Calculated properties

formula & space group & method & m$_e$* [m_0] \\
\hline
orthorhombic BiAsO$_4$ & Cmcm & r²SCAN & 0.79 \\
Ba3Al2Te6 & C2/c & r2SCAN+rVV10 & 0.86 \\
monoclinic K$_3$In$_2$RhO$_6$ & C2/m & r²SCAN & 0.44 \\
orthorhombic NH$_4$(HBr)Br & Imm2 & r2SCAN+rVV10 & 0.39 \\
triclinic C$_{14}$H$_{13}$NO$_6$Zn & P-1 & r2SCAN+rVV10 & 7.10 \\
monoclinic Na$_3$CeHo$_2$S$_6$ & C2/m & r²SCAN & 0.80 \\
monoclinic VOF & P2/m & r2SCAN+U & 2.60 \\
orthorhombic CoCrO$_4$ & Cmcm & r2SCAN+U & 3.00 \\
tetragonal ZnFeGeO$_4$ & P4$_1$22 & r2SCAN+U & 0.30 \\
hexagonal LiN$_3$·H$_2$O & P6$_3$/mcm & r²SCAN & 1.10 \\
Zn2(SeO3)Cl2 & P21/c & r2SCAN+rVV10 & 2.20 \\
orthorhombic MnF$_4$ & Pnma & r2SCAN+U+rVV10 & 1.80 \\